Calculated properties

| Compound | Symmetry | Functional | Density of states within about 0.4 eV of the Fermi level [states/eV per atom] |
|---|---|---|---|
| tetragonal Ti$_4$AgIn$_3$ intermetallic | I4/mmm | GAM | 1.108 |